| compound | case | theory | remark | +2/0 trap level above the valence band edge of amorphous In$_{2}$O$_{3}$ [eV] |
|---|---|---|---|---|
| oxygen vacancy (V_O) close to the interface between amorphous HfO$_{2}$ and amorphous In$_{2}$O$_{3}$ | depth in a-HfO$_{2}$ = 2.0 Å, relative to interface 1 | hybrid DFT (HSE06) | one site in one model; one charge is only metastable; includes a wider rearrangement of the stack; a lower structure may be missing; this method missed its lab check | 3.35 |